Sc4Pt2CuZn (R-3m), (11-20) face, 9.2 Å thick layer | HSE06 (remark: doubtful: it includes the strain energy of another functional's geometry) | surface energy: 1.34 J/m2
NiAgCu2In2 (P3m1), (11-20) face, 4.4 Å thick layer | r2SCAN | surface energy: 0.93 J/m2
ZrPdIn2 (Cmcm), (001) face, 6.9 Å thick layer | HISS (remark: doubtful: it includes the strain energy of another functional's geometry) | surface energy: 1.63 J/m2
WIrO4 (Cmmm), (010) face, 10.0 Å thick layer | r2SCAN | surface energy: 1.07 J/m2
InAl4P5 (I-4), (100) face, 13.1 Å thick layer | HSE06 | surface energy: 1.67 J/m2
Ge2Si2C (Cm), (010) surface, 5.4 Å film | r2SCAN | surface energy: 1.44 J/m2
La3Zn2Al (P4/mmm), (110) face, 10.4 Å thick layer | HSE06 (remark: doubtful: it includes the strain energy of another functional's geometry) | surface energy: 0.80 J/m2
Ti5NbCo4 (P4/mmm), (110) face, 6.3 Å thick layer | optB88-vdW (remark: doubtful: it includes the strain energy of another functional's geometry) | surface energy: 2.12 J/m2
ZrTiO4 (P-421m), (100) surface, 7.1 Å film | rigid-ion Morse (force field) | surface energy: 2.12 J/m2
TiMo2Al (F-43m), (110) face, 4.4 Å thick layer | r²SCAN+rVV10 | surface energy: 2.50 J/m2
ScPb2BiO6 (P21/c), (010) face, 11.7 Å thick layer | N12 (remark: doubtful: it includes the strain energy of another functional's geometry) | surface energy: 0.79 J/m2
Sr2Au3Al6 (P-62m), (10-10) face, 20.6 Å thick layer | PBEsol | surface energy: 1.06 J/m2
Au8CuGe2 (C2/m), (010) surface, 10.6 Å film | LDA (remark: doubtful: it includes the strain energy of another functional's geometry) | surface energy: 1.44 J/m2
Fe3CoNi6 (P21/m), (010) face, 8.0 Å thick layer | PBEsol | surface energy: 2.40 J/m2
Pb2CdS3 (Imm2), (100) face, 10.6 Å thick layer | rev-vdW-DF2 (remark: doubtful: it includes the strain energy of another functional's geometry) | surface energy: 0.58 J/m2
Ga4AlP3Sb2 (Cm), (010) surface, 6.1 Å film | HSE06 | surface energy: 0.71 J/m2